Task: estimate the r²SCAN result for B2 DyMg.
Answer: lowest antisite pair formation energy 0.86 eV

Task: estimate the r²SCAN result for CaHf4N5 (space group I4/m, no. 87).
Answer: lowest antisite pair formation energy -0.19 eV

Q: What does r²SCAN give for CuGeAsS (space group I212121, no. 24) (elements: metals)?
A: The lowest antisite pair formation energy is 1.19 eV.

Task: estimate the r²SCAN result for Fe2Co3Ga (space group P-3m1, no. 164).
Answer: lowest antisite pair formation energy 0.07 eV

Q: What does r²SCAN give for Li3TaO4 (space group P2/c, no. 13)?
A: The lowest antisite pair formation energy is 1.70 eV.

Task: estimate the r²SCAN result for ScCo2Ga3 (space group Cmcm).
Answer: lowest antisite pair formation energy 0.75 eV

Task: estimate the r²SCAN result for ThGe2 (space group Cmcm).
Answer: lowest antisite pair formation energy 2.94 eV

Task: estimate the r²SCAN result for PtGe2 (space group Pnnm, no. 58).
Answer: lowest antisite pair formation energy 2.20 eV

Task: estimate the r²SCAN result for Co3Al2B2 (space group Cmmm).
Answer: lowest antisite pair formation energy 2.21 eV

Task: estimate the HSE result for ordered Mg0.5Cd0.5Se (space group P-4m2, no. 115).
Answer: lowest antisite pair formation energy 0.00 eV

Task: estimate the r²SCAN result for CaIrSn2 (space group Cmcm, no. 63).
Answer: lowest antisite pair formation energy 2.18 eV

Q: What does r²SCAN give for Mn6Fe7 (space group R3m, no. 160) (elements: metals)?
A: The lowest antisite pair formation energy is -0.55 eV.